compound & symmetry & system & measured & functional & remark & result \\
\hline
A15 Mo3Si & Pm-3n & - & - & PBEsol & doubtful & density of states within about 0.2 eV of the Fermi energy 0.511 states/eV per atom \\
rock-salt YTe & Fm-3m & - & - & LDA & - & C44 9.53 GPa \\
CoPS3 & C2/m & - & - & rev-vdW-DF2 & - & formation energy per atom -0.36 eV/atom \\
BiFeSrBaSe6 & F-43m & - & - & PBE & - & formation energy per atom -0.70 eV/atom \\
LuTlSe2 & R-3m & - & a = 4.11, c = 23.22 Å (α-NaFeO2 type) & PBEsol & - & ρ 8.314 g/cm3; mean nearest-neighbour distance 2.911 Å; unit-cell edge length a 4.028 Å; unit-cell edge length c 22.91 Å; mean distance d_avg of the 6 nearest atoms from the Lu site 2.801 Å \\
CuMg3O4 & Pm-3m & - & - & PBEsol & - & ν_VRH 0.240; longitudinal sound speed in the polycrystalline material 8.394 km s⁻¹; polycrystalline transverse sound velocity 4.912 km s⁻¹; Debye temperature from elastic wave velocities 772.5 K \\
PtVSi & F-43m & - & - & MACE-MPA-0 (machine-learned potential) & without LO-TO splitting & highest optical phonon frequency at Γ 264 cm⁻¹ \\
WNbAgO6 & R3 & - & - & PBE & - & formation energy per atom -1.97 eV/atom \\
corundum-type Ga2O3 & - & biaxial ε∥ = -2.4%, (0001) plane & unstrained Ga2O3 (α, corundum, R-3c): band gap 5.1 eV & optB88-vdW & - & calculated band gap 3.21 eV \\
GeScInSe4 & I-4m2 & -3% uniaxial strain along [001] & - & MACE-MPA-0 (machine-learned potential) & - & E(ε) − E(0) 7.004 meV/atom; uniaxial tensile stress (negative in compression) -3.207 GPa \\
Li2BiNbO6 & R3 & - & - & HSE06@PBE & - & calculated minimum direct band gap 2.848 eV \\
CoRu2NiSi4 & Pm & - & - & MACE-MPA-0 (machine-learned potential) & - & isotropic shear modulus μ (Hill approximation) 93.84 GPa; Young's modulus E in the Hill approximation 240.2 GPa; ν_VRH 0.280; longitudinal sound speed in the polycrystalline material 6.643 km s⁻¹; polycrystalline transverse sound velocity 3.672 km s⁻¹; Debye temperature from elastic wave velocities 519.6 K \\
tetragonal TiBaO3 & P4mm & ε_biax = +3% in the (110) plane, all other strains zero & unstrained TiBaO3 (P4mm): smallest direct gap 3.05 eV (298 K, optical absorption) & GW (G0W0 from PBE) & - & calculated minimum direct band gap 3.736 eV \\
Si2CO6 & C2 & - & - & MACE-MPA-0 (machine-learned potential) & without LO-TO splitting & highest optical phonon frequency at Γ 1141 cm⁻¹ \\
SnHfS2Se2 & P3m1 & -1.5% axial strain in the [11-20] direction & - & HSE06 & - & calculated band gap 1.26 eV \\
ordered In0.5Ga0.5S0.5Se0.5 & - & 2D form, biaxial strain ε∥ = +0.5% & - & PBEsol & - & average electron effective mass 0.21 m_0 \\
Zr2CN & Fd-3m & - & - & LDA & doubtful: it includes the strain energy of another functional's geometry & total-energy difference E − E(ordered R-3m) -0.022 meV/atom \\
MgCaNCl & I-4m2 & - & - & r²SCAN & - & calculated minimum direct band gap 1.954 eV \\
ordered Hg0.5Mg0.5S & P3m1 & - & - & PET-OMat-S (machine-learned potential) & - & formation energy per atom -0.76 eV/atom \\
ordered Mg0.5Cd0.25Zn0.25S & P4mm & - & - & MACE-MPA-0 (machine-learned potential) & - & lowest optical phonon frequency at Γ (imaginary shown as negative) -64.78 cm⁻¹ \\
AlIn2Sb3 & C222_1 & - & - & PET-OMAD-S+D3(BJ) (machine-learned potential) & - & isotropic shear modulus μ (Hill approximation) 21.81 GPa; Young's modulus E in the Hill approximation 56.91 GPa; ν_VRH 0.305; HV (empirical estimate) 3.293 GPa; longitudinal sound speed in the polycrystalline material 3.769 km s⁻¹; polycrystalline transverse sound velocity 1.997 km s⁻¹ \\
TiSn4S10 & P-3m1 & - & - & LDA & doubtful: it includes the strain energy of another functional's geometry & formation energy per atom -0.68 eV/atom \\
InAlSb2 & P-4m2 & - & - & RPBE & - & formation energy per atom -0.16 eV/atom \\
ordered Zr0.5Ti0.5Ge & Pmn2_1 & - & - & PET-OMat-S (machine-learned potential) & - & isotropic shear modulus μ (Hill approximation) 62.44 GPa; Young's modulus E in the Hill approximation 160.3 GPa \\